First-principles data

At the ωB97X-D3(BJ) level, gaseous ReBr (name: rhenium monobromide) (remark: a ground state's spin is unsure) shows a rhenium–bromine distance of 2.489 Å. At the LAK ΔSCF on r2SCAN geometries level, a Ga atom (neighbours O at 1.82, 1.87, 1.90, 2.01 and 2.12 Å; nearest metal Zn at 2.84 Å) in amorphous mixed oxide of indium, gallium and zinc in the atomic proportions 3:1:2 (defect-free, melt-quenched sample 1) (remark: not checked against measurements; a learned potential made the glass) shows a XPS chemical shift ΔEb of the Ga 2p level relative to its mean in the defect-free film of 0.02 eV.